First-principles data

TiWAl10 (No. 149)
functional: PET-OMat-S (machine-learned potential)
formation energy: -0.18 eV per atom

CrFeRhGe (No. 216)
functional: RPA@PBEsol
remark: doubtful: it includes the strain energy of another functional's geometry
formation energy: -0.11 eV per atom

CoAu3Sn4 (No. 164)
functional: DFT-PBEsol
formation energy: -0.19 eV per atom

MgTiCl6 (No. 147)
functional: DFT-PBEsol
formation energy: -1.69 eV per atom

Ta6MoW4Ru (No. 44)
functional: mBEEF
remark: doubtful: it includes the strain energy of another functional's geometry
formation energy: -0.20 eV per atom

AlCu7 (No. 10)
functional: BEEF-vdW
remark: doubtful: it includes the strain energy of another functional's geometry
formation energy: -0.04 eV per atom

KSrSiO3F (No. 187)
functional: DFT (LDA)
formation energy: -3.07 eV per atom

ZrTaSnTe6 (No. 8)
functional: optPBE-vdW
formation energy: -0.44 eV per atom

Mg2P2O7 (No. 14)
functional: SCAN
remark: doubtful: it includes the strain energy of another functional's geometry
formation energy: -2.87 eV per atom

Ca2TaZrO6 (No. 146)
functional: DFT-PBEsol
formation energy: -3.12 eV per atom

CrAu2 (No. 139)
functional: DFT-PBEsol
formation energy: 0.11 eV per atom

LaIr2In9 (No. 191)
functional: MACE-MPA-0 (machine-learned potential)
formation energy: -0.21 eV per atom

Sc2CuGeO5 (No. 156)
functional: DFT (LDA)
remark: doubtful: it includes the strain energy of another functional's geometry
formation energy: -2.48 eV per atom

NbRu5Al4 (No. 123)
functional: DFT-PBEsol
formation energy: -0.60 eV per atom

HfGe2 (I4/mmm)
functional: vdW-DF3-opt2
formation energy: -0.29 eV per atom

PbSn2MgS4 (No. 10)
functional: DFT (r2SCAN)
formation energy: -0.71 eV per atom

PtPdSe3S (No. 2), P-1-ordered, unlike-pair fraction 42%
functional: r2SCAN-L
remark: doubtful: it includes the strain energy of another functional's geometry
formation energy: -0.33 eV per atom

AgCu2Al (P4/mmm)
functional: hybrid DFT (HSE06)
remark: doubtful: it includes the strain energy of another functional's geometry
formation energy: -0.08 eV per atom

Pt3AuZn4 (No. 123)
functional: DFT (r2SCAN)
formation energy: -0.52 eV per atom

C3H12AlN (No. 160)
functional: r2SCAN+rVV10
formation energy: -0.15 eV per atom

Mn2NiIn3 (No. 123)
functional: LAK
remark: doubtful: it includes the strain energy of another functional's geometry
formation energy: 0.04 eV per atom

Cu2HgGeSe3Te (No. 39)
functional: PET-MAD-S 1.6 (machine-learned potential)
formation energy: -0.25 eV per atom

Ti3Mo3CN5 (No. 156)
functional: RPA@r2SCAN
formation energy: -0.88 eV per atom

Ba2SrY3Ag3Sn3 (Imm2)
functional: DFT-PBEsol
formation energy: -0.45 eV per atom